Formula & System & Functional & Remark & Result \\
\hline
OH-terminated m-ZrO2(-111) (4.5 bridging OH nm⁻²) & surface O atom (bonded to H and Zr, and to C of the adsorbate; 0.8 Å above the adsorbate-free surface's top heavy atom) beside intact adsorbed butanal, θ = 0.75 nm⁻² & r2SCAN+rVV10 & a bond of the surface opens & d(O–H) 0.97 Å; d(O–Zr) 2.31 Å; O–C bond length to the adsorbate 1.49 Å \\
hydroxylated monoclinic HfO2(-111) surface (2.3 terminal OH/nm², 2.3 bridging OH/nm²) & surface O atom (bonded to H and Hf, and to Si of the adsorbate; accepting an H bond from O; level with the adsorbate-free surface's top heavy atom) beside intact adsorbed SiH3(NEt2), θ = 0.76 nm⁻² & r2SCAN+rVV10 & - & d(O–H) 0.96 Å; d(O–Hf) 2.25 Å; O–Si bond length to the adsorbate 1.82 Å; H···acceptor distance of the hydrogen bond accepted from O 1.76 Å \\
α-cristobalite SiO2(101) with 4.9 Q³ silanols/nm² & surface O atom (bonded to H and Si, and to V of the adsorbate; level with the adsorbate-free surface's top heavy atom) beside the adsorbed product of the step O-VO(OiPr)2* + H → O-VO(OiPr)(OCMe2)* + H2 (earlier: VO(OiPr)3 binds at O-H and loses OiPr as iPrOH), θ = 0.61 nm⁻² & r2SCAN+rVV10 & the product may have lower forms & d(O–H) 0.97 Å; d(O–Si) 1.66 Å; O–V bond length to the adsorbate 2.28 Å \\